| Formula | Case | Theory | Remark | Quadrupole coupling C_Q of ¹⁷O [MHz] |
|---|---|---|---|---|
| amorphous InGaZnO4 of low density (5.53 g/cm³) | O atom (bonded to 2 Ga and 1 Zn at 1.82 to 2.01 Å), defect-free, quenched sample 7 | HSE06 on r2SCAN geometries | such values missed their lab check; a learned potential made the glass | 5.94 |